| Formula | Space group | System | Functional | Remark | Result |
|---|---|---|---|---|---|
| the reaction Mo(NH)I2* → Mo(HI)NI* on Mo/N-terminated β-Mo2N(001) | - | - | harmonic transition-state theory on r2SCAN+rVV10//rev-vdW-DF2 | the same calculation in rev-vdW-DF2 missed its lab check on barriers; the program warned about an electronic state; only an estimate, as no saddle converged; a reactant or product has no intact minimum | 200 °C forward rate constant, log10(k/s⁻¹) -14.3; 300 °C forward rate constant, log10(k/s⁻¹) -9.4; 400 °C forward rate constant, log10(k/s⁻¹) -5.9 |
| the gas-phase ligand exchange SiH2Cl2 + Zn(C2H5)2 → SiH2ClCH2CH3 + Zn(C2H5)Cl | - | - | ωB97X-D3(BJ) | - | 298 K reaction entropy at 1 bar 2.1 J/(mol K); ΔZPVE from reactants to products 3.0 kJ mol⁻¹ |
| a-In–Ga–Zn–O with cation ratio In:Ga:Zn = 2:1:3 | - | Zn atom (neighbours O at 1.91, 1.97 and 2.00 Å; nearest metal Zn at 2.86 Å; 2.16 Å from the defect) at an O vacancy (charge +1; the missing O was bonded to 1 In, 1 Ga and 2 Zn; nearest metals Ga at 1.8 Å, Zn at 2.2 Å, Zn at 2.3 Å, In at 2.5 Å and Zn at 3.5 Å) | r²SCAN | a learned potential made the glass; this form is never the stable one in HSE06 | s-orbital spin population in the atom's PAW sphere 0.006 electrons; l = 1 projected spin population in the atom's PAW augmentation sphere 0.010 electrons; spin-up minus spin-down d occupation in the atom's PAW sphere 0.007 electrons |
| gas-phase dissociative electron attachment e⁻ + SiMeF → SiF + CH3⁻ | - | - | ωB97M-V//ωB97X-D3(BJ) | not checked against measurements | thermodynamic energy threshold E_thr at 0 K 3.23 eV |
| bare monoclinic ZrO2(-111) | - | Cl atom (in Cl3Hf; bonded to Hf) of the adsorbed product of the step HfCl4 → HfCl3* + Cl*, coverage 0.75 per nm² | PBEsol ΔSCF on r2SCAN+rVV10 geometries | its lab check passed, but had no case like this; the product may have lower forms | Cl 2p3/2 XPS binding energy referred to the vacuum level of the surface before adsorption and calibrated to a single measured peak 204.41 eV |
| Hf7P4 | C2/m | - | rev-vdW-DF2 | - | maximum phonon frequency without LO-TO splitting 385 cm-1; zero-point vibrational energy 0.035 eV per atom; vibrational contribution to the molar entropy at 298 K, per mole of formula units 352.9 J/(mol K) |
| isolated neutral Mo–Tc diatomic system | - | lowest potential curve found, separated-atom asymptote set to zero | scalar-relativistic ωB97M-V | not checked against measurements | energy relative to the separated atoms at R = 1.3 Å 33.45 eV; energy relative to the separated atoms at R = 1.4 Å 17.61 eV; energy relative to the separated atoms at R = 1.5 Å 8.049 eV; energy relative to the separated atoms at R = 1.6 Å 2.637 eV; energy relative to the separated atoms at R = 1.8 Å -1.483 eV; energy relative to the separated atoms at R = 2 Å -2.048 eV |
| clean Mo(110) surface | - | H2 adsorbed on a full inhibitor layer of hexafluoroacetylacetone (enol) (bound by Hhfac → C5HO2F6* + ½ H2; 2.6 per nm²), 1.54 nm² periodic slab model | transition-state theory on rev-vdW-DF2//r2SCAN+rVV10 | r2SCAN+rVV10 missed its lab check on layers' densities and losses | Arrhenius activation energy of molecular desorption at 250 °C 0.28 eV; log10 of the molecular desorption rate constant in s⁻¹ at 150 °C 11.8; log10 of the molecular desorption rate constant in s⁻¹ at 250 °C 12.4; log10 of the molecular desorption rate constant in s⁻¹ at 350 °C 12.9; log10 of the molecular desorption rate constant in s⁻¹ at 450 °C 13.2 |
| wurtzite ZnO | P63mc | Al on Zn's site next to a vacancy of Zn, in the lowest form on its migration path | GGA-PBEsol | a rival form or path lies close; not checked against measurements | lowest principal value of the force dipole tensor at defect charge q = -1, Fermi level at the top of the valence band (positive when it dilates the crystal) -4.2 eV; second-largest principal value of the elastic dipole tensor P_ij at q = -1 with the Fermi level at the valence band edge (positive sign for expansion) -3.6 eV; highest elastic dipole principal value for the defect with charge -1, Fermi level at the top of the valence band (expansion positive) -2.4 eV |
| wurtzite GaN with B on 8.33% of the cation sites | - | (0001) film at +3% biaxial strain, one quasi-random Ga44B4N48 cell | r²SCAN | not checked against measurements | lattice constant a 3.226 angstrom; lattice constant c 5.031 angstrom |
| aluminium (Al) | Fm-3m, cubic | cleavage along a (111) plane doped with W at Al sites, 3.63 W atoms/nm² (1 per 4 primitive surface cells), charge-neutral supercell, cleaved between atomic layers 2.30 Å apart | RPBE on rescaled r2SCAN geometries | not checked against measurements | change in unrelaxed cleavage energy per W atom with respect to the pristine crystal 0.80 eV; maximum traction under rigid separation (estimated at the r2SCAN peak-traction opening) 14.1 GPa; relative change in cohesive strength vs. the pure crystal (estimated at the r2SCAN peak-stress separation) 30.6 % |
| Ta(NH)Br5(ads) on nitrogen-terminated ε-TaN(10-11) | - | - | RPBE//rev-vdW-DF2 | the same calculation in rev-vdW-DF2 missed its lab check; some starts fell apart, so it may be short-lived | formation energy ΔE_f with respect to solid tantalum and gaseous HBr, NH3 and H2 -5.94 eV |
| formation of [MoF5(H2O)]⁻ from [MoF4(H2O)2] and F⁻ in water with release of H2O | - | - | PBE0-D3(BJ)/SMD//B3LYP-D4 with no outer waters | the same calculation in ωB97M-V/SMD missed its lab check; the method's mean absolute error on like measurements is 8.8 log units; a structure keeps a stray imaginary mode | log10 K_assoc at T = 25 °C 18.7 |
| layered hexagonal GaN doped with 25 cat% In, held flat | - | zero stress, one Ga36In12N48 special quasirandom structure (SQS) | r2SCAN+rVV10 | - | effective CN of Ga 3.5; average bond distance of Ga to its bonded neighbors 1.948 angstrom; effective CN of In 4.3; average bond distance of In to its bonded neighbors 2.156 angstrom; effective CN of N 3.4; average bond distance of N to its bonded neighbors 1.984 angstrom |
| gas-phase reaction Ru(CO)4(OH2) → Ru(CO)4 + H2O | - | - | a collision-limit estimate on ωB97M(2)//PBE0-D3(BJ) | not checked against measurements; at the collision or kT/h limit | upper limit of log10 k∞ (k∞ in s⁻¹) at 200 °C 13.0; upper limit of log10 k∞ (k∞ in s⁻¹) at 300 °C 13.1 |
| gaseous MgCp(SMe) | - | name: (cyclopentadienyl)(methanethiolato)magnesium | r2SCAN-D4//ωB97X-D3(BJ) | not checked against measurements | VIE 7.89 eV; adiabatic IP 7.84 eV; electron affinity (adiabatic) 0.37 eV; anion vertical detachment energy 1.09 eV |
| reaction cyclo[CCCCHCH]* → CCHCHCC* on Sc/Si-terminated ScSi(010) (axes c < a < b) | - | - | RPBE//rev-vdW-DF2 | - | activation energy from the adsorbed reactant 1.13 eV |
| a single Au adatom on Ti(0001) | - | - | transition-state theory on RPBE with PBEsol's prefactor | the same calculation in r2SCAN+rVV10 missed its lab check on barriers | Γ_hop per path in the easiest direction at 25 °C 3.6e+10 s⁻¹; Γ_hop per path in the easiest direction at 100 °C 7.7e+10 s⁻¹ |
| bond scission in CH3NH2* yielding CH2NH2* + H* on Si-terminated TiSi(210) (axes chosen so that b < c < a) | - | - | optB88-vdW//rev-vdW-DF2 | not checked against measurements | reaction energy relative to isolated adsorbed species, without coadsorbate interactions 0.68 eV |
| w-aluminium nitride | - | substitutional Au on the Al site (Au_Al), q = -2, defect density 1×10²⁰ cm⁻³, without phonon-carrier scattering, orientational average | PBEsol (partly with r2SCAN force constants) + T-matrix and Boltzmann transport | the same calculation in r2SCAN missed its lab check on dopants that give free carriers; the defect's scattering is probably a little low; may not be converged in the phonon mesh; from a small supercell, whose images affect the defect strongly; rough, as an atom is too loosely held to be harmonic | lattice thermal conductivity at 300 K with a boundary scattering length of 20 nm 25.9 W/mK; lattice thermal conductivity at 300 K with a boundary scattering length of 100 nm 52.0 W/mK; lattice thermal conductivity at 300 K with a boundary scattering length of 1000 nm 83.1 W/mK |
| iridium (Ir) | Fm-3m, cubic | H at an interstitial site (H_i), energetically most favorable site, gaseous H2 as the H reservoir | RPBE on rescaled r2SCAN geometries | - | solution energy without ZPE correction 1.12 eV; E_sol incl. r2SCAN ZPE 1.07 eV |
| Zn-O cleavage step in wet etching of In, Ga, Zn or Sn oxide (e.g. IGZO or ITO) with aqueous H3PO4 (cluster model Zn(OH)(H2O)2-OSn(OH)3) | - | explicit solvation by 3 further H2O, 1 mol dm⁻³ etchant, mechanism in which the metal first coordinates the new ligand | PBE0-D3(BJ)/SMD//B3LYP-D4 | this method missed its lab check; the metal has fewer neighbors than in many solids, so may react far more easily than its film; the metal may hold too few waters; ωB97M-V's barriers on metals are below measured ones; forms with a further bridge, which can be much lower, were left out | Δ‡G at 25 °C (greatest increase from the reactants or any preceding local minimum) 14.9 kJ mol⁻¹; log10 of the Eyring rate constant per bond (s⁻¹) at 25 °C and 1 M etchant 10.2 |
| clean Cu(111) surface | - | surface Cu atom (bonded to 9 Cu, and to Cl of the adsorbate; level with the adsorbate-free surface's top heavy atom; one of 4 alike) beside reacted Si(nPr)Cl3 (split into C3H7Cl2Si (on Cu) and Cl (on Cu)), areal coverage of 1.14 per square nanometer | r2SCAN ΔSCF on r2SCAN+rVV10 geometries | its lab check passed, but had no case like this; other products may be lower | binding energy of the Cu 2p3/2 photoemission line (zero at the Fermi level, calibrated using one measured line) 932.58 eV; copper 2p3/2 core-electron binding energy shift (ΔCEBE) from the same level in the substrate -0.23 eV; initial-state contribution to the substrate-referenced copper 2p3/2 binding-energy shift -0.36 eV; final-state (screening) contribution to the Cu 2p3/2 binding energy shift from the substrate line 0.13 eV |
| TiN(001)/a-ZrO2/TiN(001) MIM structure with 5.2 added oxygen atoms per nm² | - | O atom (bonded to 3 Zr at 2.02 to 2.16 Å; 3.9 Å into the amorphous ZrO2 from the electrode's outer plane) in a stack | PBEsol ΔSCF on r2SCAN geometries | atoms' shifts narrowly missed their lab check; one small model of the interface; the oxide's binding energies are probably too high | oxygen 1s photoelectron binding energy E_b below the Fermi level, calibrated to one experimental reference line 530.06 eV |